First-principles data

hybrid DFT (HSE06) predicts that CoYS3 in Pnma has a theoretical E_g^dir of 0.98 eV and a theoretical band-gap energy (incl. SOC) of 0.98 eV.
hybrid DFT (HSE06) gives BaBi4Ti4O15 (barium bismuth titanate) in I4/mmm a theoretical E_g^dir of 3.51 eV, a theoretical band-gap energy (incl. SOC) of 2.61 eV and a theoretical smallest direct gap including spin–orbit coupling (SOC) of 3.00 eV. When BaBi4Ti4O15 (orthorhombic Aurivillius, Cmc21) is measured, the optical gap is 3.2 eV (direct, UV-vis absorption). When BaBi4Ti4O15 (phase not stated) is measured, the band gap is 3.3 eV (powder).